Within PBEsol, YPdSi2 (space group R-3m) is found to have an elastic stiffness coefficient c13 of 71.44 GPa, an elastic stiffness coefficient c33 of 152.0 GPa, an elastic stiffness coefficient c44 of 63.78 GPa, a ħω_p (directional average) of 4.833 eV, a Drude plasma frequency for light polarized in the basal plane of 4.941 eV and a Drude plasma energy ħω_p along the c axis of 4.611 eV.
Within PBEsol, CsAgS (space group P63/mmc) is found to have an elastic stiffness coefficient c13 of 15.88 GPa, an elastic stiffness coefficient c33 of 49.00 GPa, an elastic stiffness coefficient c44 of 15.51 GPa, a Poisson's ratio (Voigt–Reuss–Hill average) of 0.274, a polycrystalline P-wave velocity of 3.423 km/s and a transverse acoustic velocity v_T in polycrystalline form of 1.911 km/s.
Within rVV10, SnHf2SSe5 (space group P3m1, #156) is found to have an elastic stiffness coefficient c13 of 12.11 GPa, an elastic stiffness coefficient c33 of 39.29 GPa, an elastic stiffness coefficient c44 of 8.50 GPa and a Poisson's ratio (Voigt–Reuss–Hill average) of 0.257.
CsRb3Se2 (space group P-4m2) was studied in PBEsol, where its elastic stiffness coefficient c13 equals 9.56 GPa, its elastic stiffness coefficient c33 equals 25.58 GPa, its elastic stiffness coefficient c44 equals 5.34 GPa, its Poisson's ratio (Voigt–Reuss–Hill average) equals 0.314, its polycrystalline P-wave velocity equals 2.587 km/s and its transverse acoustic velocity v_T in polycrystalline form equals 1.347 km/s.
Na3IF2 (space group P-3m1, #164) was studied in SOGGA11, where its elastic stiffness coefficient c13 equals 11.28 GPa, its elastic stiffness coefficient c33 equals 48.66 GPa, its elastic stiffness coefficient c44 equals 14.36 GPa, its Poisson's ratio (Voigt–Reuss–Hill average) equals 0.259, its polycrystalline P-wave velocity equals 3.604 km/s and its transverse acoustic velocity v_T in polycrystalline form equals 2.057 km/s.
Within PBEsol, Ag4Mg2EuSr5 (space group I4/mmm, #139) is found to have an elastic stiffness coefficient c13 of 23.23 GPa, an elastic stiffness coefficient c33 of 34.56 GPa, an elastic stiffness coefficient c44 of 19.44 GPa, a largest on-site spin moment of 6.875 μ_B, a Poisson's ratio (Voigt–Reuss–Hill average) of 0.289 and a polycrystalline P-wave velocity of 3.100 km/s.
ZnMgGe2P4 (space group I-4, #82) was studied in PBEsol, where its elastic stiffness coefficient c13 equals 58.89 GPa, its elastic stiffness coefficient c33 equals 106.1 GPa, its elastic stiffness coefficient c44 equals 51.26 GPa, its Poisson's ratio (Voigt–Reuss–Hill average) equals 0.281, its polycrystalline P-wave velocity equals 5.951 km/s and its transverse acoustic velocity v_T in polycrystalline form equals 3.283 km/s.
Within PBEsol, SmSb2O4Br (space group P4/mmm) is found to have an elastic stiffness coefficient c13 of 35.05 GPa, an elastic stiffness coefficient c33 of 86.36 GPa, an elastic stiffness coefficient c44 of 30.75 GPa, a largest on-site spin moment of 4.966 μ_B, a Poisson's ratio (Voigt–Reuss–Hill average) of 0.261 and a polycrystalline P-wave velocity of 4.426 km/s.
Within vdW-DF-cx, LaH2I (space group R-3m, #166) is found to have an elastic stiffness coefficient c13 of 8.49 GPa, an elastic stiffness coefficient c33 of 39.28 GPa, an elastic stiffness coefficient c44 of 11.06 GPa and a Poisson's ratio (Voigt–Reuss–Hill average) of 0.226.
Within PBEsol, NaHg2AlS4 (space group I-42m) is found to have an elastic stiffness coefficient c13 of 44.15 GPa, an elastic stiffness coefficient c33 of 48.41 GPa, an elastic stiffness coefficient c44 of 22.18 GPa, a Poisson's ratio (Voigt–Reuss–Hill average) of 0.365, a polycrystalline P-wave velocity of 3.702 km/s and a transverse acoustic velocity v_T in polycrystalline form of 1.705 km/s.
RbAuF6 (space group R-3m) was studied in HSE06, where its elastic stiffness coefficient c13 equals 6.41 GPa, its elastic stiffness coefficient c33 equals 26.82 GPa, its elastic stiffness coefficient c44 equals 4.18 GPa, its Poisson's ratio (Voigt–Reuss–Hill average) equals 0.312, its polycrystalline P-wave velocity equals 2.091 km/s and its transverse acoustic velocity v_T in polycrystalline form equals 1.094 km/s.
Within PBEsol, Cd3MgSe2Te2 (space group P3m1) is found to have an elastic stiffness coefficient c13 of 31.47 GPa, an elastic stiffness coefficient c33 of 71.69 GPa, an elastic stiffness coefficient c44 of 10.80 GPa, a Poisson's ratio (Voigt–Reuss–Hill average) of 0.364, a polycrystalline P-wave velocity of 3.438 km/s and a transverse acoustic velocity v_T in polycrystalline form of 1.589 km/s.
lithium hafnium chloride (Li2HfCl6) (space group R-3, #148) was studied in optB88-vdW, where its elastic stiffness coefficient c13 equals 7.86 GPa, its elastic stiffness coefficient c33 equals 32.29 GPa, its elastic stiffness coefficient c44 equals 7.43 GPa and its Poisson's ratio (Voigt–Reuss–Hill average) equals 0.253.
Within PBEsol, AgBS2 (space group I-42d, #122) is found to have an elastic stiffness coefficient c13 of 88.64 GPa, an elastic stiffness coefficient c33 of 116.3 GPa, an elastic stiffness coefficient c44 of 14.61 GPa, a Poisson's ratio (Voigt–Reuss–Hill average) of 0.395, a polycrystalline P-wave velocity of 5.327 km/s and a transverse acoustic velocity v_T in polycrystalline form of 2.217 km/s.
Within BEEF-vdW, AlZr2Ag (space group P4/mmm, #123) is found to have an elastic stiffness coefficient c13 of 84.04 GPa, an elastic stiffness coefficient c33 of 146.1 GPa, an elastic stiffness coefficient c44 of 72.65 GPa, a Poisson's ratio (Voigt–Reuss–Hill average) of 0.310, a polycrystalline P-wave velocity of 4.912 km/s and a transverse acoustic velocity v_T in polycrystalline form of 2.576 km/s.
Cu2ScYO2Se2 (space group P4mm, #99) was studied in PBEsol, where its elastic stiffness coefficient c13 equals 62.12 GPa, its elastic stiffness coefficient c33 equals 123.2 GPa, its elastic stiffness coefficient c44 equals 7.39 GPa and its Poisson's ratio (Voigt–Reuss–Hill average) equals 0.378.
Within PBEsol, WAg2Cu (space group I4/mmm) is found to have an elastic stiffness coefficient c13 of 163.7 GPa, an elastic stiffness coefficient c33 of 235.2 GPa, an elastic stiffness coefficient c44 of 88.14 GPa, a ħω_p (directional average) of 3.620 eV, a Drude plasma frequency for light polarized in the basal plane of 3.750 eV and a Drude plasma energy ħω_p along the c axis of 3.346 eV.
Within PBEsol, Li2NaAsBr6 (space group R-3, #148) is found to have an elastic stiffness coefficient c13 of 6.77 GPa, an elastic stiffness coefficient c33 of 17.00 GPa, an elastic stiffness coefficient c44 of 5.95 GPa, a Poisson's ratio (Voigt–Reuss–Hill average) of 0.249, a polycrystalline P-wave velocity of 2.680 km/s and a transverse acoustic velocity v_T in polycrystalline form of 1.549 km/s.
Bi2SrS4 (space group R-3m, #166) was studied in rVV10, where its elastic stiffness coefficient c13 equals 25.56 GPa, its elastic stiffness coefficient c33 equals 47.97 GPa, its elastic stiffness coefficient c44 equals 24.26 GPa and its Poisson's ratio (Voigt–Reuss–Hill average) equals 0.258.
Within PBEsol, ZnCd3Te4 (space group R3m, #160) is found to have an elastic stiffness coefficient c13 of 28.90 GPa, an elastic stiffness coefficient c33 of 74.53 GPa, an elastic stiffness coefficient c44 of 13.67 GPa, a Poisson's ratio (Voigt–Reuss–Hill average) of 0.337, a polycrystalline P-wave velocity of 3.308 km/s and a transverse acoustic velocity v_T in polycrystalline form of 1.639 km/s.
Within HSE06, CoPtHf4 (space group P4/mmm, #123) is found to have an elastic stiffness coefficient c13 of 99.27 GPa, an elastic stiffness coefficient c33 of 192.4 GPa, an elastic stiffness coefficient c44 of 79.69 GPa, a largest on-site spin moment of 1.760 μ_B, a Poisson's ratio (Voigt–Reuss–Hill average) of 0.276 and a polycrystalline P-wave velocity of 4.047 km/s.
Within PBEsol, AlIn2Sc2N5 (space group R-3m, #166) is found to have an elastic stiffness coefficient c13 of 101.6 GPa, an elastic stiffness coefficient c33 of 406.3 GPa, an elastic stiffness coefficient c44 of 106.8 GPa, a Poisson's ratio (Voigt–Reuss–Hill average) of 0.257, a polycrystalline P-wave velocity of 7.664 km/s and a transverse acoustic velocity v_T in polycrystalline form of 4.380 km/s.
Zn2IrSr (space group R3m, #160) was studied in HSE06, where its elastic stiffness coefficient c13 equals 22.44 GPa, its elastic stiffness coefficient c33 equals 87.99 GPa, its elastic stiffness coefficient c44 equals 12.85 GPa, its Poisson's ratio (Voigt–Reuss–Hill average) equals 0.337, its polycrystalline P-wave velocity equals 3.530 km/s and its transverse acoustic velocity v_T in polycrystalline form equals 1.749 km/s.
Within PBEsol, Pd5MnP (space group P4/mmm, #123) is found to have an elastic stiffness coefficient c13 of 133.1 GPa, an elastic stiffness coefficient c33 of 283.8 GPa, an elastic stiffness coefficient c44 of 66.82 GPa, a largest on-site spin moment of 4.021 μ_B, a Poisson's ratio (Voigt–Reuss–Hill average) of 0.331 and a polycrystalline P-wave velocity of 5.289 km/s.
Within LDA, KBrCl2 (space group R-3m, #166) is found to have an elastic stiffness coefficient c13 of 11.44 GPa, an elastic stiffness coefficient c33 of 44.18 GPa, an elastic stiffness coefficient c44 of 9.39 GPa, a Poisson's ratio (Voigt–Reuss–Hill average) of 0.347, a polycrystalline P-wave velocity of 3.255 km/s and a transverse acoustic velocity v_T in polycrystalline form of 1.576 km/s.
Rb2CsBr3 (space group P-3m1, #164) was studied in PBEsol, where its elastic stiffness coefficient c13 equals 11.01 GPa, its elastic stiffness coefficient c33 equals 18.53 GPa, its elastic stiffness coefficient c44 equals 10.65 GPa, its Poisson's ratio (Voigt–Reuss–Hill average) equals 0.292, its polycrystalline P-wave velocity equals 2.487 km/s and its transverse acoustic velocity v_T in polycrystalline form equals 1.349 km/s.
Within LDA, Mg2CaPAs (space group P3m1, #156) is found to have an elastic stiffness coefficient c13 of 31.54 GPa, an elastic stiffness coefficient c33 of 99.48 GPa, an elastic stiffness coefficient c44 of 48.97 GPa, a Poisson's ratio (Voigt–Reuss–Hill average) of 0.212, a polycrystalline P-wave velocity of 6.246 km/s and a transverse acoustic velocity v_T in polycrystalline form of 3.777 km/s.
Within PBEsol+D3(BJ), Cd3MgSeTe3 (space group P3m1, #156) is found to have an elastic stiffness coefficient c13 of 34.28 GPa, an elastic stiffness coefficient c33 of 74.20 GPa, an elastic stiffness coefficient c44 of 10.01 GPa, a Poisson's ratio (Voigt–Reuss–Hill average) of 0.380, a polycrystalline P-wave velocity of 3.387 km/s and a transverse acoustic velocity v_T in polycrystalline form of 1.492 km/s.
InAl4Sb5 (space group I-4) was studied in PBEsol, where its elastic stiffness coefficient c13 equals 39.06 GPa, its elastic stiffness coefficient c33 equals 76.45 GPa, its elastic stiffness coefficient c44 equals 34.65 GPa, its Poisson's ratio (Voigt–Reuss–Hill average) equals 0.277, its empirically estimated Vickers hardness equals 4.075 GPa and its polycrystalline P-wave velocity equals 4.379 km/s.
Within PBEsol, Bi2RaO6 (space group P-31m, #162) is found to have an elastic stiffness coefficient c13 of 42.34 GPa, an elastic stiffness coefficient c33 of 79.87 GPa, an elastic stiffness coefficient c44 of 28.45 GPa, a Poisson's ratio (Voigt–Reuss–Hill average) of 0.321, a polycrystalline P-wave velocity of 3.843 km/s and a transverse acoustic velocity v_T in polycrystalline form of 1.974 km/s.
Within rVV10, LaHF2 (space group R3m, #160) is found to have an elastic stiffness coefficient c13 of 22.92 GPa, an elastic stiffness coefficient c33 of 66.61 GPa, an elastic stiffness coefficient c44 of 20.50 GPa and a Poisson's ratio (Voigt–Reuss–Hill average) of 0.270.
Within LDA, Zn2CdMgS4 (space group R3m, #160) is found to have an elastic stiffness coefficient c13 of 57.33 GPa, an elastic stiffness coefficient c33 of 129.3 GPa, an elastic stiffness coefficient c44 of 17.98 GPa, a Poisson's ratio (Voigt–Reuss–Hill average) of 0.370, a polycrystalline P-wave velocity of 5.226 km/s and a transverse acoustic velocity v_T in polycrystalline form of 2.372 km/s.